hydroxylated m-HfO2(-111) slab with 2.3 singly coordinated and 2.3 bridge-bonded OH groups per nm² of surface, Cl atom (bonded to P) of intact adsorbed PCl3, coverage 0.76 per nm² by r2SCAN+rVV10 (remark: at best metastable, as a reacted form is lower) => length of the Cl–P bond 2.07 Å, z coordinate relative to the highest non-hydrogen atom of the slab without adsorbate 3.4 Å
clean (0001) face of Al2O3 in the alpha phase, Cl atom (bonded to P; one of 3 alike) of intact adsorbed PCl3, coverage 0.73 per nm² by r2SCAN+rVV10 (remark: at best metastable, as a reacted form is lower) => length of the Cl–P bond 2.01 Å, z coordinate relative to the highest non-hydrogen atom of the slab without adsorbate 3.4 Å